When the RuV2N (10-10) surface (#194) is calculated with r²SCAN, the WF is 4.4 eV.